{"compound": "Al3Sc (scandium trialuminide)", "space_group": "No. 221", "system": "point defect N_i, NH3/H2 atmosphere at 1 bar per gas, in the absence of compound formation", "method": "RPBE on rescaled r²SCAN geometries", "remark": "not checked against measurements", "log10 of the nitrogen solubility (atoms per host atom) at 100 °C": -4.0}
{"compound": "dissociation of adsorbed CH2CHCH into adsorbed CH2CHC and H on Ru(0001)", "method": "optB88-vdW//rev-vdW-DF2", "remark": "the same calculation in rev-vdW-DF2 missed its lab check", "forward barrier Ea,fwd, referenced to the adsorbed reactant [eV]": 0.25}
{"compound": "CHOH adsorbate on CoSi2(111), Si-terminated", "method": "RPBE//rev-vdW-DF2", "remark": "the same calculation in rev-vdW-DF2 missed its lab check", "formation energy w.r.t. CH4(g) + H2O(g) + H2(g) [eV]": 2.16}
{"compound": "CdSe", "space_group": "P63mc", "system": "slip by 1/3[-12-10] on (10-10), between atomic planes 1.25 Å apart, between its closer planes", "method": "PBEsol on r²SCAN geometries", "remark": "not checked against measurements", "γ_usf with in-plane atomic positions held fixed and relaxation along the plane normal [mJ/m²]": 908}
{"compound": "surface obtained from bare monoclinic ZrO2(-111) by removing 5.3 O per nm² and filling the vacated sites with S", "system": "periodic surface cell, 1.33 nm² in area", "method": "HSE06//r²SCAN+rVV10", "vacuum-referenced VBM of the slab's upper half [eV]": -7.06, "local LUMO energy in the slab's upper half (vacuum level as zero) [eV]": -3.87}
{"compound": "amorphous indium-gallium oxide (3:1 In:Ga)", "system": "In atom (bonded to 5 O; 3.90 Å from the defect) at an O vacancy (charge +2; the missing O was bonded to 3 In; nearest metals In at 2.2 Å, In at 2.3 Å, In at 2.3 Å, In at 3.6 Å and In at 3.6 Å)", "method": "r²SCAN", "remark": "not checked against measurements; a learned potential made the glass; without the cell's charged background, about 0.2 eV higher per unit of positive charge; with the core hole its sign may differ", "ΔEB(In 1s, initial state) with respect to the pristine-film In average [eV]": 0.11, "defect-induced initial-state shift in the In 1s binding energy of the same atom [eV]": 0.08}
{"compound": "outward hydrogen transport at the (111)-oriented copper surface", "system": "5 H adatoms per cell (9.9 nm⁻²), the most weakly bound one resurfacing from its preferred site at most 2.15 Å deep to its preferred surface site while the rest remain adsorbed", "method": "rev-vdW-DF2", "remark": "not checked against measurements; the saddle leads to a state with another adatom moved", "zero-point-exclusive overall barrier height [eV]": 0.21, "zero-point energy correction to the barrier [eV]": 0.06, "ν0(300 °C) [s⁻¹]": 7e+12}
{"compound": "α-quartz silicon(IV) oxide", "space_group": "No. 154", "system": "(C_Si–C_Si) defect complex, charge +1, spin 1/2, about C1 symmetry, nucleus: Si with 4 O at 1.61 Å, 3.53 Å from the atom with the most spin", "method": "HSE", "remark": "the isotropic part lacks core polarization", "weakest principal silicon-29 hyperfine coupling [MHz]": 0.44, "middle principal silicon-29 HFC value by magnitude [MHz]": 1.68, "²⁹Si principal hyperfine coupling constant of largest magnitude [MHz]": 1.76}
{"compound": "gaseous Si(SiMe3)Cl2", "system": "name: dichloro(trimethylsilyl)silicon", "method": "ωB97X-D3(BJ)", "Si–Si separation [Å]": 2.345, "Si(center)–Cl(ligand) distance [Å]": 2.070, "Cl-Si-Cl angle (at the central atom) [degrees]": 107, "Cl-Si-Si angle (at the central atom) [degrees]": 108}
{"compound": "splitting of a free HfS2 molecule into neutral HfS and S fragments", "method": "ωB97M-V//ωB97X-D3(BJ)", "remark": "not checked against measurements", "bond cleavage energy at 0 K [eV]": 4.44}
{"compound": "gaseous GeCl(OH)2", "system": "name: chlorodihydroxogermanium", "method": "binary-encounter-Bethe (BEB) theory on Hartree-Fock orbitals with an ωB97M-V threshold", "remark": "not checked against measurements", "kiz (Maxwellian, Te = 2 eV) [m³/s]": 1.6e-16, "kiz (Maxwellian, Te = 3 eV) [m³/s]": 1.4e-15, "kiz (Maxwellian, Te = 5 eV) [m³/s]": 1e-14, "kiz (Maxwellian, Te = 10 eV) [m³/s]": 5.7e-14}
{"compound": "ferroelectric HfO2 (space group Pca2_1) doped with aluminum at 12.5% of the cation sites in clusters of neighboring atoms and compensated by vacancies at 3.12% of the oxygen sites", "system": "Hf28Al4O62 supercell, cell shape and volume relaxed to zero stress", "method": "HSE", "remark": "not checked against measurements", "Hill average of the bulk modulus, KH [GPa]": 183, "VRH shear modulus [GPa]": 97}
{"compound": "Co(tmeda)(C2H5)Cl adsorbed on Al/Co-terminated CoAl(110)", "system": "tmeda: tetramethylethylenediamine", "method": "rev-vdW-DF2", "remark": "the program warned about an electronic state; some starts fell apart, so it may be short-lived", "d_Co–C of the adsorbed species [Å]": 1.95, "length of the longest C-H bond within the adsorbed species [Å]": 1.21, "C-C bond length of the adsorbed species [Å]": 1.52, "d_Co–N of the adsorbed species [Å]": 2.21, "length of the longest C-N bond within the adsorbed species [Å]": 1.49, "d_Co–Cl of the adsorbed species [Å]": 2.38}
{"compound": "uncovered Mo(110) substrate", "system": "one impact of a neutral 5 eV Cl atom, incidence: normal, aim offset: 0.1 Å from the highest Mo, impact parameters: 0.10 Å (Mo, top) and 1.47 Å (Mo, 2.1 Å below top), slab: 0 K", "method": "r²SCAN molecular dynamics", "remark": "not checked against measurements; one trajectory, not a mean", "energy along the normal that the reflected Cl lacks to escape [eV]": 0.22, "lateral kinetic energy of the reflected Cl (as it skims along the surface) [eV]": 0.15}
{"compound": "V_O in amorphous Ga-Zn-O (Ga:Zn = 5:1 at. ratio)", "system": "structure 3, 174 atoms per cell", "method": "HSE06 + transition-state theory with r²SCAN prefactors", "remark": "a learned potential made the glass; not checked against measurements; corrected for the glass's own relaxation", "log₁₀(D / cm² s⁻¹) in charge state +2 at 100 °C": -22.1, "log₁₀(D / cm² s⁻¹) in charge state +2 at 200 °C": -17.7, "log₁₀(D / cm² s⁻¹) in charge state +2 at 300 °C": -14.8, "log₁₀(D / cm² s⁻¹) in charge state +2 at 400 °C": -12.8}
{"compound": "O-precovered W(110) (θ = 0.5 ML, threefold hollows, 2×1 structure)", "system": "reaction SiMe3(NMe2) → SiMe3* + NMe2* (SiMe3(NMe2) = (dimethylamino)trimethylsilane), 1.13 nm² of surface per supercell", "method": "r²SCAN+rVV10", "Bader charge of the reacting W atom at the transition state [e]": 0.67, "Bader charge of the reacting O atom at the transition state [e]": -1.35, "Bader charge of the reacting Si atom at the transition state [e]": 2.94, "Bader charge of the reacting N atom at the transition state [e]": -1.23}